1. N3≡Si• + OH near the polar-face Si3N4/Al0.25Ga0.75N interface, N-face (000-1) Al0.25Ga0.75N/a-Si3N4 interface 2, 1.0 Å into the Si3N4: HISS (remark: one site in one model; shallow levels aren't counted; a lower structure may be missing) stable charge across the gap of Al0.25Ga0.75N 0.00 e
2. a Ga dangling bond (backed by three N) with added OH near the interface of SiO2 on the polar faces of Al0.25Ga0.75N, 0.6 Å into the Al0.25Ga0.75N from interface 1, the metal face, (0001), of Al0.25Ga0.75N against SiO2: r²SCAN (remark: one site in one model; shallow levels aren't counted; a lower structure may be missing; the passivant also bonds to other atoms) stable charge across the gap of Al0.25Ga0.75N 0.00 e